InGaZnO4 in a low-density amorphous state at 5.24 g/cm³, Ga atom (neighbours O at 1.82, 1.85, 1.86 and 1.91 Å; nearest metal Ga at 2.76 Å; 1.93 Å from the defect) at an O vacancy (charge +2; the missing O was bonded to 1 In and 2 Ga; nearest metals Ga at 1.9 Å, Ga at 2.2 Å, In at 2.7 Å, Ga at 3.2 Å and Zn at 3.5 Å); LAK on r²SCAN geometries (remark: such values missed their lab check; a learned potential made the glass); quadrupole coupling C_Q of ⁷¹Ga 28.8 MHz; field-gradient asymmetry η 0.20